We ran DD-PBE0+SOC on HgP2 (Pna21) (uniaxial [001] strain of -1.5%) and found that its calculated band-gap energy is 1.59 eV.

We ran r2SCAN+D4 on cesium hexafluorobromate (R-3m) and found that its calculated band-gap energy is 4.10 eV.